monoclinic AgO was studied in r2SCAN with spin–orbit coupling (remark: The undoped crystal's own electrons and holes change the coefficient by 10 μV/K or more up to 10¹⁹ per cm³ at 300 K, up to 10²⁰ at 600 K and up to 10²¹ at 900 K, and the second set's often at heavier doping and lower temperature too. Those values, of which some even have their sign reversed, hang on the gap, and on giving electrons and holes the same relaxation time. r2SCAN usually makes a gap too narrow. HSE06 gives these bands a gap of 0.84 eV), where its undoped Seebeck coefficient (third, 300 K) equals 129 μV/K, its undoped Seebeck coefficient (third, 600 K) equals 117 μV/K and its undoped Seebeck coefficient (third, 900 K) equals 93 μV/K.